Calculated properties

Task: estimate the optB88-vdW//r2SCAN+rVV10 result for the reaction C6H13S* + H2O → HexSH + OH* at a full inhibitor layer of hexanethiol (bound by HexSH → C6H13S* + ½ H2; 6.1 per nm²) on bare tungsten(110) (1.48 nm² cell) (remark: r2SCAN+rVV10 missed its lab check on layers' densities and losses; the reference surface relaxed to a lower form).
Answer: reaction energy (from the separated reactants to the adsorbed products) 0.41 eV, reaction energy (from the separated reactants to the separated products) 2.35 eV and desorption energy of the gaseous product 1.94 eV